Simulation summary

When Hf₅Cr₃Zn₄N₄ (Cm) is calculated with r²SCAN (remark: doubtful: the cell and its end members may not have kept one structure), the energy relative to the composition-weighted average of Cr₂ZnN and Hf₂ZnN in their P63/mmc forms is -49.86 meV per atom.